Simulation summary

Formula; Space group; Case; Theory; Remark; Result
rock salt SrPo (0 0 1); -; d_slab = 13.5 Å; HISS+SOC; doubtful: it includes the strain energy of another functional's geometry; surface energy per unit area 0.27 J/m^2
La4Pt3Zn; Pmm2; substitutional Cd on the Zn site, site fraction 1/4; PBEsol; -; D(E) averaged from about 0.4 eV below to about 0.4 eV above E_F 0.805 states/eV per atom